DFT results

| compound | system | method | remark | lowest principal value of the static dielectric constant κ | intermediate principal static dielectric constant | static dielectric constant ε_s (largest principal component) |
|---|---|---|---|---|---|---|
| rutile-phase TiO2 containing 1 Al and 1 Ta in place of Ti atoms per 8 formula units | (101) film with in-plane lattice fixed to IrO2, most favorable arrangement found, P1 symmetry, in the ideal rutile frame, one domain, fixed-cell response at 0 K | r²SCAN+rVV10 with PBEsol's Born charges and ε∞ | this method missed its lab check; for one orientation of the dopants; undoped rutile TiO2 comes out much too soft | 74.7 | 86.6 | 152 |
| (Al, F) co-doped rutile TiO2 with 1 Al replacing Ti and 1 F replacing O in 8 formula units | minimum-energy configuration among those tried, (110) film with in-plane lattice fixed to RuO2, SG Cm, ideal rutile axes a ≤ b, one domain, 0 K, constant strain | DFT (PBEsol) | the same calculation in r2SCAN+rVV10 missed its lab check; the cell is polar, so this may be a frozen ferroelectric's response; undoped rutile TiO2 comes out much too soft | 67.9 | 79.9 | 187 |